Calculated properties

benzonitrile [#7] | HSE06+D3 | computed band gap E<sub>g</sub> 4.6 eV
Cd<sub>6</sub>TiO<sub>8</sub> [#225] | TM | computed minimum vertical band gap 0.305 eV
MoPt3 [Pm-3m] | r²SCAN | Debye temperature derived from elastic moduli 328.0 K
Ga4PAsSb2 [Amm2], at 1 GPa | HSE | threshold energy for strong absorption (10 per micrometer) 2.193 eV | optical reflectance for 589 nm light 34.86 % | refractive index at a wavelength of 589 nm 3.846 | extinction coefficient k at 589 nm 0.365 | refractive index at a wavelength of 193 nm 1.432 | extinction coefficient k at 193 nm 2.731